First-principles data

Nb₂P₃ in P-6m2 by r²SCAN → phonon-limited resistivity at 300 K 113.0 μΩ cm
MgPtPdAu in Pmmm by GGA-PBEsol → phonon-limited resistivity at 300 K 7.6 μΩ cm
Ta₂NbSi₂ in P4/mbm by GGA-PBEsol → phonon-limited resistivity at 300 K 44.9 μΩ cm
SrPdAu₄ in P-6m2 by GGA-PBEsol → phonon-limited resistivity at 300 K 11.3 μΩ cm
TaAlSi in Fdd2 by r²SCAN → phonon-limited resistivity at 300 K 19.4 μΩ cm
TiW in I4/mmm by GGA-PBEsol → phonon-limited resistivity at 300 K 39.2 μΩ cm
rock-salt ZrN in Fm-3m, +3% axial strain in the [111] direction by r²SCAN → phonon-limited resistivity at 300 K 16.1 μΩ cm; vs experimental value: unstrained ZrN (fcc, Fm-3m): resistivity = 21 μΩ cm
Ti₂TaSi₆ in C222 by GGA-PBEsol → phonon-limited resistivity at 300 K 12.4 μΩ cm
W4GaGeC2 in P-6m2, on the lattice of V4GaGeC2 by GGA-PBEsol → phonon-limited resistivity at 300 K 25.7 μΩ cm
BaMgAu₂Zn in I-4m2 by GGA-PBEsol → phonon-limited resistivity at 300 K 16.8 μΩ cm
Ti2Ru3IrAl2 in P4/mmm by r²SCAN → phonon-limited resistivity at 300 K 7.5 μΩ cm
Pd2AsTe in P-6m2 by GGA-PBEsol → phonon-limited resistivity at 300 K 34.8 μΩ cm
Mg₆In₂N in P4/mmm by GGA-PBEsol → phonon-limited resistivity at 300 K 13.2 μΩ cm
VMoSiGe in Pmm2 by GGA-PBEsol → phonon-limited resistivity at 300 K 24.9 μΩ cm
Ti₂SnN in P6₃/mmc by GGA-PBEsol → phonon-limited resistivity at 300 K 22.9 μΩ cm
PtAlSi in P4/nmm, with the lattice vectors of PtGaSi by GGA-PBEsol → phonon-limited resistivity at 300 K 16.3 μΩ cm
ZrTiGe in P-62m by r²SCAN → phonon-limited resistivity at 300 K 39.2 μΩ cm
WNb₃C₄ in P-6m2 by GGA-PBEsol → phonon-limited resistivity at 300 K 39.5 μΩ cm
WMo in Cmmm by GGA-PBEsol → phonon-limited resistivity at 300 K 5.2 μΩ cm
AgPt in P4/nmm, 2 + 2 superlattice by GGA-PBEsol → phonon-limited resistivity at 300 K 10.6 μΩ cm
LaScS₂ in R3m by GGA-PBEsol → phonon-limited resistivity at 300 K 24.5 μΩ cm
YScAuAg in P4mm by GGA-PBEsol → phonon-limited resistivity at 300 K 32.8 μΩ cm
Sr₂InSi in Amm2 by r²SCAN → phonon-limited resistivity at 300 K 56.5 μΩ cm
PdIn in P6/mmm by GGA-PBEsol → phonon-limited resistivity at 300 K 9.4 μΩ cm
Hf4AlN2Te in P-6m2 by r²SCAN → phonon-limited resistivity at 300 K 35.7 μΩ cm
NbVTa2 in Fm-3m, on the lattice of NbVMo2 by GGA-PBEsol → phonon-limited resistivity at 300 K 14.3 μΩ cm
TaNbAl in I4mm by GGA-PBEsol → phonon-limited resistivity at 300 K 51.4 μΩ cm
CuAl₃ in C2/m by r²SCAN → phonon-limited resistivity at 300 K 4.6 μΩ cm
HfZr2NbN4 in Pmm2 by GGA-PBEsol → phonon-limited resistivity at 300 K 22.8 μΩ cm
NbPd6Sn in P4/mmm by GGA-PBEsol → phonon-limited resistivity at 300 K 35.6 μΩ cm
Pt₃Zn in I4/mmm, with the lattice vectors of Ir₃Zn by r²SCAN → phonon-limited resistivity at 300 K 29.3 μΩ cm
Rh₃Cd in P6₃/mmc by GGA-PBEsol → phonon-limited resistivity at 300 K 30.0 μΩ cm